Calculations on the (100) face of low cristobalite (SiO₂) (5.0 Å film) with DFT-PBEsol yield an ionization energy of 8.57 eV. In experiments on SiO2 (amorphous), the ionisation energy is 9.4 eV.